Calculated properties

| Formula | Space group | Theory | Electronic DOS at the Fermi energy [per eV per atom] |
|---|---|---|---|
| CaEu2Cu2O6 | C2/c | r2SCAN+U | 0.18 |
| ScPd5Si | P4/mmm, #123 | r2SCAN meta-GGA | 0.16 |
| Ta6Mo5Pd | Immm, #71 | r2SCAN meta-GGA | 0.44 |
| MgHfGa | P63/mmc, #194 | r2SCAN meta-GGA | 0.29 |
| MgNbGe | P4/nmm, #129 | r2SCAN meta-GGA | 0.37 |
| Hf3Ni3PdAs4 | Pm, #6 | r2SCAN meta-GGA | 0.12 |
| Sc3Te2Se | C2/m | r2SCAN meta-GGA | 0.40 |
| LaY5Al6 | Immm, #71 | r2SCAN meta-GGA | 0.37 |
| Sr3CuIn3 | C2/m, #12 | r2SCAN meta-GGA | 0.62 |
| NbVAl2 | I4/mmm | r2SCAN meta-GGA | 0.45 |
| Y2MgPd3Al4 | P-4m2, #115 | r2SCAN meta-GGA | 0.63 |
| ScZr2Sn | Cmcm, #63 | r2SCAN meta-GGA | 0.43 |
| Sc4FePd | C2/c | r2SCAN meta-GGA | 0.70 |
| FePt5 | P-62m, #189 | r2SCAN meta-GGA | 0.68 |
| Sc5Ti5Sn6 | Amm2, #38 | r2SCAN meta-GGA | 0.50 |
| Zr4CoSn | P4/mcc, #124 | r2SCAN meta-GGA | 0.87 |
| MgAgAu2 | Pmmn, #59 | r2SCAN meta-GGA | 0.24 |
| Ac2Fe2Si2C | C2/m, #12 | r2SCAN meta-GGA | 0.18 |
| Pd8Cu2Ge | C2/m, #12 | r2SCAN meta-GGA | 0.66 |
| Ca3Mg2Ag3 | P63/mcm, #193 | r2SCAN meta-GGA | 0.57 |
| Gd2AuAl6Si4 | R-3m | r2SCAN meta-GGA | 0.25 |
| K6InS4 | P63mc, #186 | r2SCAN+rVV10 | 0.12 |
| Sr4Ca4Co7FeO24 | Cm, #8 | r2SCAN+U | 0.097 |
| HfPo | P63/mmc, #194 | r2SCAN meta-GGA | 0.28 |